We ran rev-vdW-DF2 on Cl_ad on free-standing ML SnO (remark: such values missed their lab check) and found that its transition level above valence band (+1/-1) is 1.01 eV, its transition level below conduction band (+1/-1) is 2.04 eV and its transition level relative to the vacuum level (+1/-1) is -4.57 eV.
We ran RPBE on r²SCAN geometries on vacancy-assisted chromium migration in intermetallic NiAl (Pm-3m) (replacing nickel, with a nickel-site vacancy as its partner) (remark: not checked against measurements; an upper bound; activation energies built on it missed their lab check) and found that its migration barrier (in all three dimensions) is 2.48 eV and its top of the highest hop in which the guest moves (above the lowest guest-vacancy pair) is 2.08 eV.
We ran ωB97X-D3(BJ) on BCl3 + PH3 → BCl2PH2 + HCl (gas-phase protonolysis) and found that its activation entropy at 298 K and 1 bar (from separated reactants, singlet path) is -130.4 J/(mol K) and its zero-point contribution to the activation enthalpy (from separated reactants, singlet path) is -2.7 kJ/mol.
We ran transition-state theory on rev-vdW-DF2 with r²SCAN+rVV10's prefactor on one Sn adatom on a single-layer h-BN sheet (remark: the same calculation in r2SCAN+rVV10 missed its lab check on barriers) and found that its rate per path of hopping in the easiest direction (25 °C) is 1.5e+09 s⁻¹, its rate per path of hopping in the easiest direction (100 °C) is 6.7e+09 s⁻¹, its rate per path of hopping in the easiest direction (250 °C) is 3.8e+10 s⁻¹ and its rate per path of hopping in the easiest direction (400 °C) is 9.9e+10 s⁻¹.
When an Au_In center in zinc-blende InP (F-43m) (charge +1, spin 3/2, about Td symmetry, nucleus: P with 1 Au at 2.45 Å and 3 In at 2.58 Å, 2.45 Å from the atom with the most spin, mean of 4 alike) is calculated with DFT-HSE06 (remark: the ground state is unsure), the net spin on the atom (in its Voronoi cell) is 0.356 electrons, the net s spin on the atom (in its PAW sphere) is 0.011 electrons, the net p spin on the atom (in its PAW sphere) is 0.192 electrons and the net d spin on the atom (in its PAW sphere) is 0.003 electrons.
When an O atom (in CH3O; bonded to C, and to Ga of the surface) of the adsorbed product of the step MeOH → OMe* + H* (MeOH dissociates at a bond to H) on GaAs(110) (clean surface) (coverage 0.74 × 10¹⁴ cm⁻²) is calculated with PBEsol ΔSCF on r²SCAN+rVV10 geometries (remark: its lab check passed, but had no case like this; the product may have lower forms), the core-level O 1s binding energy (from the vacuum level of the adsorbate-free surface, calibrated to one measured line) is 535.28 eV.
We ran HISS on Ag on Zn's site next to a vacancy of Zn in wurtzite ZnO (P63mc) (net spin 0 μB at charge -1 and 1 μB at charge -2) (remark: a lower electronic state was found; such values missed their lab check) and found that its emission width at 0 K (electron capture at charge -1) is 0.45 eV and its emission width at 0 K (hole capture at charge -2) is 0.39 eV.
When the band of the umbrella of CH3 bonded to N (2 modes per cell) at the reacting site before the step (O)2Hf(NEtMe)2* + H2O → (O)2Hf(NEtMe)(OH)* + HNEtMe (earlier: Hf(NEtMe)4 binds at O-H and loses NEtMe as HNEtMe, then the grafted group loses NEtMe as HNEtMe to another O-H) on amorphous SiO2 with 4.1 OH per nm² (1.5 nm² cell) is calculated with rev-vdW-DF2 (remark: not checked against measurements; one small patch, and a learned potential made the glass), the infrared intensity (per cell, field normal to the surface) is 1.0 km/mol.
We ran optB88-vdW//rev-vdW-DF2 on the reaction W(CH3)* → W* + CH3* on Si-terminated tetragonal WSi2(112) precovered with 14.5 Si per nm² (supercell area of 1.24 nm²) (remark: the same calculation in rev-vdW-DF2 missed its lab check on clean surfaces' barriers; an adsorbed state may be short-lived; the surface itself rearranges; the search may have missed a lower arrangement of the layer) and found that its reverse activation barrier from the separately adsorbed products is 1.87 eV.
We ran rev-vdW-DF2 on the reaction Ru(PhEt)(chd)* + O* → Ru(PhEt)* + cyclo[CH(O)CH2CH2CHCHCH]* on Ru(10-15) (PhEt: ethylbenzene, chd: 1,3-cyclohexadiene) (remark: this method missed its lab check; a bond is so stretched that an adsorbate may be little more than its pieces; an adsorbate's ring lies on the surface, and has nearly left its metal; the saddle is only one stage's, and another may be higher; the barrier may be too low, as DFT didn't follow the whole path; the barrier may be far too high, as the path may not begin at the reactant's lowest pose; the path may not begin at the reactant's pose; DFT didn't follow the whole path; the saddle is mainly another motion than the bond's breaking) and found that its activation barrier from the separately adsorbed reactants is 2.79 eV.
We ran ωB97M-V/SMD//B3LYP-D4 with 12 explicit outer waters plus a DLPNO-CCSD(T) correction found without them on the equilibrium between [Sc(SO4)(H2O)5]⁺ + H2O and [Sc(SO4)(OH)(H2O)5] + H⁺ in water (ligand, in any protonation state: sulfate) (remark: the same calculation in ωB97M-V/SMD missed its lab check; the method's mean absolute error on like measurements is 1.9 log units) and found that its pKa at 25 °C is 8.6.
We ran ωB97X-D3(BJ) on gaseous Zr(OMe)4(NCMe) (name: (acetonitrile)tetramethoxozirconium) and found that its zero-point energy is 5.788 eV.
When P42/nmc tetragonal ZrO2, Sc on 12.5% of cation sites, compensating O vacancies on 3.12% of O sites (epitaxial constraint: polar phase (111), biaxial strain 0%, orientation of lowest energy for this phase, 1 SQS, Zr28Sc4O62) is calculated with r²SCAN+rVV10, the volume per cation site is 33.30 Å³ and the mean in-plane stress (positive if tensile) is 1.0 GPa.
When an O atom (bonded to 1 Ga and 3 Zn; 3.99 Å from the defect) at interstitial H (charge -1; as a hydroxyl; nearest metals Ga at 2.3 Å, Ga at 2.4 Å, Ga at 2.6 Å, Ga at 2.7 Å and Zn at 3.1 Å) in amorphous GaZnO_x (Ga/Zn = 5/1) is calculated with DFT-r2SCAN (remark: not checked against measurements; a learned potential made the glass; metals trap two of the electrons; without the cell's charged background, about 0.2 eV higher per unit of positive charge; with the core hole its sign may differ), the initial-state O 1s binding-energy shift (relative to its element's mean in the defect-free film) is -0.27 eV and the initial-state O 1s binding-energy shift (relative to the same atom without the defect) is 0.28 eV.
We ran DFT-r2SCAN on an O atom (bonded to 1 Ga and 2 Zn; to 2 Ga and 2 Zn without the defect; 1.96 Å from the defect) at an O vacancy (charge +2; the missing O was bonded to 4 Zn; nearest metals Zn at 1.8 Å, Zn at 2.1 Å, Zn at 2.4 Å, Zn at 2.5 Å and Ga at 3.0 Å) in amorphous GaZnO_x (Ga/Zn = 1/1) (remark: such values missed their lab check; a learned potential made the glass) and found that its quadrupole coupling C_Q of ¹⁷O is 4.50 MHz and its field-gradient asymmetry η is 0.30.
When the band of the rock of NH2 bonded to Si (the lower in wavenumber of 2 such; one mode per cell) at the reacting site after the step N-H* + HfI4 → N-HfI3* + HI on β-Si3N4(0001) with NH2 and NH coverages of 6.0 and 6.0 nm⁻² (1.5 nm² surface cell) is calculated with DFT-PBEsol (remark: such values missed their lab check in r2SCAN+rVV10; the product may have lower forms), the harmonic wavenumber is 800 cm-1.
When the etch step (*Ge)GeH2Cl + HCl(g) → *GeH + GeH2Cl2(g) (HCl breaking the last Ge-Ge back bond) on H-Ge(111) surface with each top Ge atom singly terminated (cell area 1.25 nm²) is calculated with rev-vdW-DF2//r²SCAN+rVV10 (remark: not checked against measurements), the adsorption energy before reaction (negative if bound) is -0.25 eV, the reaction energy (from the separated reactants to the separated products) is 0.03 eV, the reaction energy (from the separated reactants to the adsorbed products, before desorption) is -0.21 eV and the desorption energy of the gaseous product is 0.25 eV.
We ran RPBE//r²SCAN+rVV10 on the reaction SiH2* → SiH* + H* (further dissociation; following SiH4 → SiH3* + H* and then SiH3* → SiH2* + H*; the grafted Si is bonded to three Cu of the surface) on bare Cu(111) (0.88 nm² cell) (remark: not checked against measurements) and found that its reaction energy is 0.01 eV and its reaction energy (to the product, at the best site found) is -0.04 eV.
When an O atom (bonded to 2 In and 1 Ga; 2.58 Å from the defect) at an O vacancy holding two H (charge 0; as two H on metals; the missing O was bonded to 3 In and 1 Ga; nearest metals Ga at 2.1 Å, In at 2.2 Å, In at 2.2 Å, In at 2.3 Å and In at 3.6 Å) in amorphous In-Ga oxide (In:Ga = 3:1) is calculated with DFT-r2SCAN (remark: not checked against measurements; a learned potential made the glass; with the core hole its sign may differ), the initial-state O 1s binding-energy shift (relative to its element's mean in the defect-free film) is -0.40 eV and the initial-state O 1s binding-energy shift (relative to the same atom without the defect) is 0.05 eV.
We ran harmonic transition-state theory on RPBE//rev-vdW-DF2 on the reaction of Ru(CH3CH(CH2)CH3)Cl(CO)3* with H* to form RuCl(CO)3* and CH3CH(CH3)CH3* on Al/Ru-terminated RuAl(110) (remark: a much lower path may exist) and found that its log10 of the backward rate constant in s⁻¹ (300 °C, per site at unit coverages) is -2.5.
We ran DFT-r2SCAN on a free-standing 0.74 nm diameter [2-1-10] nanowire of intermetallic Cu2Al3 (P-3m1) (12-atom Al7Cu5 repeat unit) (remark: this method missed its lab check on elements' work functions; partly reconstructed from the ideal cut; may not be converged in k-points) and found that its work function is 4.29 eV.
We ran B3LYP-D4/C-PCM on the intermediate in the aqueous cleavage of the Si-O bond of Si(OH)2-O in the ring Si(OH)2O(SiH2O)4 (a cluster model of SiO2) by HF2⁻ (3 further explicit waters, etchant at 1 mol/L, associative path; at this point: adduct) and found that its Si-O distance (bond to the leaving group) is 1.746 Å, its Si-F distance (new bond) is 1.766 Å and its angle between the new bond and the bond to the leaving group is 179 degrees.
When the dissociation of adsorbed SiHCl3 into adsorbed SiHCl2 and Cl on F-covered, Si-terminated tetragonal MoSi2(112) (14.5 F nm⁻²) (supercell area of 1.24 nm²) is calculated with RPBE//rev-vdW-DF2 (remark: the layer has a lower arrangement that the search missed; the surface itself rearranges; the layer rearranges into a higher form than its reference, and a lower one may exist; may include a further rebuilding of the surface), the energy of the transition state relative to the gas-phase reactant is 4.49 eV and the energy of the transition state less that on the clean surface, both relative to the gas is 3.45 eV.
We ran DFT-r2SCAN on Ge (Fd-3m) with V on 0.781% of the Ge sites (3.4×10²⁰ cm⁻³) (periodic array of neutral dopants, at the undoped r2SCAN lattice, no spin-orbit coupling, conduction band edge taken at L) (remark: not checked against measurements) and found that its energy of the conduction valley at Γ relative to the band edge (undoped host) is -0.062 eV, its change on doping in the energy of the conduction valley at Γ relative to the band edge is 0.004 eV and its energy of the conduction valley at 0.81 of the way from Γ to X relative to the band edge (undoped host) is 0.346 eV.
When an O atom (bonded to 4 La at 2.25 to 3.15 Å; 6.3 Å from the defect's centre; 4.9 Å into the amorphous La2O3 from the other interface) at an O vacancy (charge +2; 3.5 Å into the amorphous La2O3 from the interface) in a stack of bilayer of a-La2O3 on top of a-HfO2 is calculated with r²SCAN ΔSCF on HSE06 geometries (remark: atoms' shifts narrowly missed their lab check; one small model of the interface; includes a wider rearrangement of the stack), the core-level O 1s binding-energy shift (relative to the mean line inside the amorphous La2O3 without the defect) is -0.03 eV.
We ran DFT-r2SCAN on an O atom (bonded to 2 In and 1 Ga; to 2 In and 2 Ga without the defect; 1.68 Å from the defect) at interstitial H (charge +1; as a hydroxyl; nearest metals Ga at 2.5 Å, In at 2.7 Å, In at 2.7 Å, Ga at 2.8 Å and In at 3.1 Å) in amorphous InGaO_x (In/Ga = 1/1) (remark: such values missed their lab check; a learned potential made the glass) and found that its quadrupole coupling C_Q of ¹⁷O is 3.15 MHz and its field-gradient asymmetry η is 0.40.
When the gas-phase dissociation CoCp(thf)⁺ → CoCp⁺ + THF (thf: tetrahydrofuran) is calculated with ωB97M-V//ωB97X-D3(BJ) (remark: not checked against measurements), the dissociation energy at 0 K is 2.30 eV.
When the reaction Sb(CH3)3(g) → Sb(CH3)2* + CH3* (dissociative adsorption) at neighbouring atoms of two dimers in one row (bare Si and bare Si) on otherwise H-saturated Si(001)(2×1) (2.36 nm² supercell) is calculated with ωB97M-V//r²SCAN+rVV10 (remark: r2SCAN+rVV10 missed its lab check on barriers), the activation barrier (from the adsorbed state) is 1.68 eV, the transition-state energy (relative to the separated reactants) is -0.08 eV and the reverse barrier is 3.33 eV.
When the reaction In-O + HCl → In-Cl + H-O of one molecule with one In-O bond in vitreous In2O3 (breaking one 2.02 Å bond picked to give a low-energy product, where the target In has 5 bonds to O and the outgoing O has 3 to In, the breaking one meeting the others at 91° and 119°) is calculated with PBE0-D3(BJ) on r²SCAN+rVV10 geometries (remark: a learned potential made the glass; the molecule falls apart with no barrier; the attacked bond doesn't fully break), the calculated gap of the cell at Γ (in the product) is 2.97 eV.
When the (Al_Ge + H_i) complex in alpha-quartz GeO2 (defect charge of 0) is calculated with DFT-r2SCAN (remark: such values missed their lab check), the initial-state O 1s binding-energy shift from the perfect crystal (one atom 4.0 Å from the defect's centre) is 0.06 eV and the initial-state Ge 2p binding-energy shift from the perfect crystal (one atom 4.1 Å from the defect's centre) is 0.15 eV.
We ran DFT-HSE06 on the (Cl_O + H_i) complex in m-ZrO2 (charge +1, spin 1/2, on the O site with 3 Zr at a mean 2.09 Å, about C1 symmetry, nucleus: O with 1 H at 0.97 Å and 3 Zr at 2.21 to 2.27 Å, 2.27 Å from the atom with the most spin) (remark: this charge is never the stable one) and found that its principal ¹⁷O hyperfine value (smallest in size) is -2.02 MHz, its principal ¹⁷O hyperfine value (middle in size) is 3.65 MHz, its principal ¹⁷O hyperfine value (largest in size) is 4.64 MHz and its core-polarization part of the isotropic ¹⁷O hyperfine coupling is 0.54 MHz.
We ran rev-vdW-DF2 on adsorbed TaBr5 reacting with adsorbed H to give adsorbed TaBr4 plus adsorbed HBr on the Si-terminated (10-12) surface of TaSi2 precovered with 13.8 H per nm² (supercell area of 1.53 nm²) (remark: this method missed its lab check on clean surfaces' barriers; it may split as it lands; the surface itself rearranges; the barrier may be too high, as the path starts above the reactants' lowest state; the layer rearranges into a higher form than its reference, and a lower one may exist) and found that its activation barrier from the separately adsorbed reactants is 1.46 eV.